First-principles data

We ran r²SCAN+U on Cu2InIrO6 (C2/c) and found that its abs(C_Q) for In is 184 MHz and its highest In NQR frequency is 30.6 MHz.
We ran r²SCAN+rVV10 on KHg2ScCl8 (P-1) and found that its abs(C_Q) for Sc is 25.0 MHz and its highest Sc NQR frequency is 5.21 MHz.
We ran DFT (r2SCAN) on Pt2Zn4GaAl (P-6m2) and found that its abs(C_Q) for Al is 21.1 MHz and its highest Al NQR frequency is 6.34 MHz.
We ran r²SCAN+rVV10 on SrZnPBr (R3̄m) and found that its abs(C_Q) for Zn is 0.635 MHz, its highest Zn NQR frequency is 0.190 MHz, its principal EFG component V_zz at the P site is -2.17 ×10²¹ V/m², its quadrupole asymmetry parameter for phosphorus is 0.00, its principal EFG component V_zz at the Br site is 2.46 ×10²¹ V/m² and its quadrupole asymmetry parameter for bromine is 0.00.